Compound; System; Method; Remark; Average polar displacement of Ca along a [Å]; b component of the average Ca polar displacement [Å]; Average c-axis polar displacement of calcium atoms [Å]; Point-charge polarization with formal ionic charges [μC/cm2]
cell of 16 CaO formula units in the NaCl structure with 4 Sr substituting for Ca; one quasi-random cell, stress-free, space group Fmm2, pseudocubic axes a ≤ b ≤ c; r2SCAN+rVV10; "not checked against measurements; includes local shifts around the defects"; 0.000; 0.000; 0.000; 0.0
cell of 16 CaO formula units in the NaCl structure with 8 Be substituting for Ca; space group P1, single quasi-random configuration, relaxed stress-free cell, referred to pseudocubic axes a ≤ b ≤ c; PBEsol; "not checked against measurements; the rock-salt cell is probably only metastable; the rock-salt cell is partly reconstructed; includes local shifts around the defects"; 0.144; 0.074; 0.183; 45.8